DFT results

formula	system	method	remark	position of the -1/-2 charge transition level relative to the valence-band maximum of 4H-SiC [eV]	-1/-2 transition level below the CBM of 4H-SiC [eV]	(-1/-2) charge transition level above the VBM of amorphous SiO₂ [eV]	E_CBM(a-SiO₂) − ε(-1/-2) [eV]
near-interface C_Si defect in SiO₂/4H-SiC(11̄00)	depth 1.3 Å on the 4H-SiC side of interface 2, 3C+1O coordination	HSE06	one site in one model; one charge is only metastable; this method missed its lab check	3.45	-0.32	5.95	1.53